DFT results

Task: estimate the r2SCAN+rVV10 result for YSnBi2 in P4/mmm.
Answer: reflectance (450 nm) 54 %, reflectance (550 nm) 59 %, reflectance (633 nm) 64 % and reflectance (650 nm) 64 %

Task: estimate the r2SCAN+rVV10 result for Bi4Rh2Ca3 in C2/m, #12.
Answer: reflectance (450 nm) 42 %, reflectance (550 nm) 48 %, reflectance (633 nm) 49 % and reflectance (650 nm) 49 %

Task: estimate the r2SCAN result for Ca3Ag4Al4 in I-43m.
Answer: reflectance (450 nm) 58 %, reflectance (550 nm) 64 %, reflectance (633 nm) 62 % and reflectance (650 nm) 62 %

Q: What does r2SCAN give for CuScAs2 in I4/mmm, #139?
A: The reflectance (450 nm) is 50 %, the reflectance (550 nm) is 53 %, the reflectance (633 nm) is 54 % and the reflectance (650 nm) is 53 %.

Task: estimate the r2SCAN result for PdAs4 in P2_1/c, #14.
Answer: reflectance (450 nm) 44 %, reflectance (550 nm) 43 %, reflectance (633 nm) 42 % and reflectance (650 nm) 42 %

Task: estimate the r2SCAN result for Tc2ReN in P-6m2, #187.
Answer: reflectance (450 nm) 57 %, reflectance (550 nm) 56 %, reflectance (633 nm) 55 % and reflectance (650 nm) 54 %

Q: What does r2SCAN give for Pt6Pd6Sr in Immm, #71?
A: The reflectance (450 nm) is 60 %, the reflectance (550 nm) is 64 %, the reflectance (633 nm) is 67 % and the reflectance (650 nm) is 69 %.

Q: What does r2SCAN give for Al3GaMg in P2_1/m, #11?
A: The reflectance (450 nm) is 84 %, the reflectance (550 nm) is 83 %, the reflectance (633 nm) is 82 % and the reflectance (650 nm) is 81 %.